DFT results

When the Mo_Si defect near the amorphous SiO2/1L MoS2 interface (within a-SiO2, 3.1 Å beyond interface 2, first shell of 4 O) is calculated with HSE06+D3(BJ) (remark: one site in one model; includes a wider rearrangement of the stack; this method missed its lab check), the (+1/0) charge transition level above the VBM of monolayer MoS2 is 0.40 eV, the (+1/0) transition level below the conduction band minimum of monolayer MoS2 is 1.72 eV, the Et − Ev (+1/0), a-SiO2 is 3.15 eV and the (+1/0) charge transition level below the CBM of amorphous SiO2 is 4.32 eV. When the S_O defect near the amorphous HfO2/1L MoS2 interface (within a-HfO2, 1.2 Å beyond interface 1, first shell of 3 Hf) is calculated with HSE06+D3(BJ) (remark: one site in one model; a metastable level; includes a wider rearrangement of the stack; this method missed its lab check), the (+2/+1) charge transition level above the VBM of monolayer MoS2 is 1.57 eV, the (+2/+1) transition level below the conduction band minimum of monolayer MoS2 is 0.55 eV, the Et − Ev (+2/+1), a-HfO2 is 2.40 eV, the (+2/+1) charge transition level below the CBM of amorphous HfO2 is 3.16 eV, the (+2/0) charge transition level above the VBM of monolayer MoS2 is 1.12 eV and the (+1/0) charge transition level above the VBM of monolayer MoS2 is 0.67 eV.